r2SCAN+rVV10 run on amorphous Si3N4, one Ar atom, at one cell's bottleneck, in a ring of 6 Si and 6 N atoms, centred 1.3 Å from the nearest atom of the undisturbed glass, closest contact Ar to Si 2.24 Å, at the transition state (remark: a learned potential made the glass; bonds of the glass change; a lower path may be missing) finished: harmonic wavenumber of the guest with the glass held still (highest mode) = 420 cm-1, harmonic wavenumber of the guest with the glass held still (2nd highest mode) = 320 cm-1
r2SCAN+rVV10 run on P-doped silica glass (PSG, atomic P/Si = 1/8, Si32P4O74 supercell), one Kr atom, at one cell's lowest site, centred 3.08 Å from the nearest atom of the undisturbed glass, closest contact Kr to O 3.18 Å, at rest (remark: the glass is a bond-switching model) finished: harmonic wavenumber of the guest with the glass held still (highest mode) = 80 cm-1, harmonic wavenumber of the guest with the glass held still (2nd highest mode) = 60 cm-1, harmonic wavenumber of the guest with the glass held still (3rd highest mode) = 30 cm-1
r2SCAN+rVV10 run on amorphous SiO2 of ordinary density, built by bond switching, one H2 molecule, at one cell's lowest site, centred 2.83 Å from the nearest atom of the undisturbed glass, closest contact H to O 2.53 Å, at rest (remark: the glass is a bond-switching model) finished: harmonic wavenumber of the guest with the glass held still (highest mode) = 4360 cm-1, harmonic wavenumber of the guest with the glass held still (2nd highest mode) = 330 cm-1, harmonic wavenumber of the guest with the glass held still (3rd highest mode) = 270 cm-1, harmonic wavenumber of the guest with the glass held still (4th highest mode) = 240 cm-1, harmonic wavenumber of the guest with the glass held still (5th highest mode) = 130 cm-1
r2SCAN+rVV10 run on a-HfSiO4, one Ar atom, at one cell's lowest site, centred 2.63 Å from the nearest atom of the undisturbed glass, closest contact Ar to O 2.77 Å, at rest (remark: a learned potential made the glass) finished: harmonic wavenumber of the guest with the glass held still (highest mode) = 170 cm-1, harmonic wavenumber of the guest with the glass held still (2nd highest mode) = 90 cm-1, harmonic wavenumber of the guest with the glass held still (3rd highest mode) = 70 cm-1